Crystal & Case & Theory & Remark & Bond length F-Cl [Å] & Height above the adsorbate-free surface's top heavy atom [Å] \\
\hline
bare monoclinic-phase HfO2 (001) substrate & F atom (in ClF; bonded to Cl) of reacted ClF3 (split into ClF (on O) and 2 × F (on Hf)), coverage 0.95 per nm² & r2SCAN+rVV10 & the surface is metastable, as it has a lower form; other products may be lower & 1.73 & 2.9 \\